Computed values

With PBE0-D3(BJ)//ωB97X-D3(BJ), we obtain for gaseous ZnCl2 (name: zinc dichloride) a vertical ionization energy of 11.31 eV.
With B2GP-PLYP-D3(BJ)//ωB97X-D3(BJ), we obtain for gaseous Mo(OH)3 (name: trihydroxomolybdenum) (remark: not checked against measurements) a vertical ionization energy of 8.31 eV.
Calculations on gaseous GaCl3(thf) (name: trichloro(tetrahydrofuran)gallium) with B2GP-PLYP-D3(BJ)//ωB97X-D3(BJ) (remark: not checked against measurements) yield a vertical ionization energy of 10.74 eV, an adiabatic ionization energy of 9.96 eV, an adiabatic electron affinity (the anion is in loosely held pieces) of 0.91 eV and an anion vertical detachment energy (the anion is in loosely held pieces) of 3.43 eV.
Calculations on gaseous BH2Me (name: methylborane) with ωB97M-V//ωB97X-D3(BJ) yield a vertical ionization energy of 11.89 eV and an adiabatic ionization energy of 10.82 eV.
Calculations on gaseous Li(OH) (name: hydroxolithium) with CCSD(T)//ωB97X-D3(BJ) (remark: not checked against measurements) yield a vertical ionization energy of 9.24 eV, an adiabatic ionization energy of 8.80 eV and a vertical electron affinity of 0.20 eV.
With CCSD(T)//ωB97X-D3(BJ), we obtain for gaseous SbO2 (name: antimony dioxide) (remark: not checked against measurements) a vertical ionization energy of 10.48 eV, a vertical electron affinity of 3.42 eV, an adiabatic electron affinity of 3.64 eV and an anion vertical detachment energy of 3.57 eV.
With CCSD(T)//ωB97X-D3(BJ), we obtain for gaseous GaMeF2 (name: difluoro(methyl)gallium) a vertical ionization energy of 12.37 eV.
Calculations on gaseous CuCl(PH3) (name: chloro(phosphine)copper) with B2GP-PLYP-D3(BJ)//ωB97X-D3(BJ) (remark: not checked against measurements) yield a vertical ionization energy of 9.36 eV, an adiabatic electron affinity of 0.03 eV and an anion vertical detachment energy of 0.61 eV.
Calculations on gaseous RhS (name: rhodium monosulfide) with CCSD(T)//ωB97X-D3(BJ) (remark: not checked against measurements) yield a vertical ionization energy of 8.35 eV, an adiabatic ionization energy of 8.31 eV, a vertical electron affinity of 1.82 eV, an adiabatic electron affinity of 1.83 eV and an anion vertical detachment energy of 1.84 eV.
Calculations on gaseous ReO2Cl3 (name: trichlorodioxorhenium) with B2GP-PLYP-D3(BJ)//ωB97X-D3(BJ) (remark: not checked against measurements; spin-contaminated) yield a vertical ionization energy of 11.31 eV.
Calculations on gaseous WOBr (name: bromooxotungsten) with B2GP-PLYP-D3(BJ)//ωB97X-D3(BJ) (remark: not checked against measurements) yield a vertical ionization energy of 8.84 eV, an adiabatic ionization energy of 8.25 eV and a vertical electron affinity of 1.77 eV.
Calculations on gaseous SnMe2(SiH3) (name: dimethyl(silyl)tin) with PBE0-D3(BJ)//ωB97X-D3(BJ) (remark: not checked against measurements) yield a vertical ionization energy of 7.22 eV, an adiabatic ionization energy of 6.42 eV, a vertical electron affinity of 1.11 eV, an adiabatic electron affinity of 1.83 eV and an anion vertical detachment energy of 2.30 eV.